DFT-r2SCAN run on RhCaAs2 in Pnma, no. 62 finished: ΔEf = -0.89 eV/atom
r2SCAN+rVV10 run on InAsSe in Cmcm, no. 63 finished: ΔEf = -0.27 eV/atom